First-principles data

HSE06 predicts that zirconium molybdenum silicide (ZrMoSi2) (space group P2_1/m, #11) has a computed band gap of 0.00 eV.

PET-OMAD-S (machine-learned potential) gives magnesium mercury zinc telluride (Mg2HgZnTe4) (space group Pmm2, #25) a G_Hill of 12.63 GPa, a Hill Young's modulus EH of 34.16 GPa, a Poisson's ratio (Voigt–Reuss–Hill average) of 0.353, an aggregate compressional wave velocity VP of 3.233 km s⁻¹, a S-wave velocity of the polycrystalline material of 1.542 km s⁻¹ and a Debye temperature (elastic) of 162.2 K.

r2SCAN predicts that indium phosphide (InP) (+0.8% axial strain in the [110] direction) has a computed minimum vertical band gap of 0.980 eV. Measurements on unstrained InP (sphalerite, F-43m) find a band gap of 1.35 eV (at Γ).

rVV10 gives titanium molybdenum sulfide (TiMoS4) (space group R3m, #160) an incompressibility of 52 GPa.

r2SCAN predicts that Zn4SnS5 (space group I4/mmm) has a density of 5.021 g/cm3, a mean nearest-neighbour distance of 2.481 Å, a lattice parameter a of 3.725 Å, a unit-cell parameter c of 25.77 Å and an average of the 6 shortest interatomic distances from the Zn site of 2.602 Å.

HSE06 gives hafnium tin platinum sulfide (HfSn2PtS8) (space group C2/m, #12) ((100) plane strained biaxially by +3%) a computed minimum vertical band gap of 1.779 eV, an E(ε) − E(0) of 8.546 meV/atom and a mean biaxial stress (tension positive) of 1.904 GPa.

HSE06+BSE predicts that GeFBr (space group C2/m) has a binding energy E_bind of the lowest momentum-direct exciton of 0.522 eV and a n(589 nm) with excitonic effects of 2.301.

BEEF-vdW predicts that MgAg2GeS4 (space group I-4, #82) (remark: doubtful) has a mh* (harmonic average over directions) of 0.773 mₑ.

HSE06 gives manganese silicide (MnSi2) (space group P6_222, #180) a mean density of states in a window of roughly ±0.2 eV centred on EF of 0.127 states/eV per atom, a spin polarization around the Fermi energy of 97.69 % and a maximum local spin moment of 1.375 μB.

HISS predicts that CaSe2 (space group Cmcm) (remark: doubtful) has a computed minimum vertical band gap of 2.199 eV.

SCAN predicts that HfWSe2Te2 (space group P3m1, #156) (at the lattice parameters of VWSe2Te2) has a mean density of states in a window of roughly ±0.2 eV centred on EF of 0.352 states/eV per atom.

LDA gives NbNi2In (space group P4/mmm) a mean density of states in a window of roughly ±0.2 eV centred on EF of 0.764 states/eV per atom and a ⟨vF⟩ of 3.001 10⁵ m/s.

r²SCAN+SOC predicts that tungsten vanadium carbide (WVC2) (space group R-3m, #166) (at the lattice parameters of WTiC2) has a computed band gap of 0.00 eV.

rMGGAC predicts that sodium lithium indium telluride (NaLiIn2Te4) (space group I-4, #82) (under +4.5% shear between [001] and [100]) (remark: doubtful: the run may have ended in a false, metastable or unconverged electronic or spin state) has a computed band gap of 2.52 eV.

PBEsol predicts that intermetallic Zr2AuGa (space group Cmmm, #65) has an incompressibility of 133 GPa.

r2SCAN gives chalcopyrite MgSiAs2 (space group I-42d) (+1.6% biaxial strain in the (100) plane, other dimensions held) a mean nearest-neighbour distance of 2.447 Å, a shortest As–neighbor distance in the first coordination shell of 2.380 Å and a distance from As to its farthest first-shell neighbor of 2.646 Å.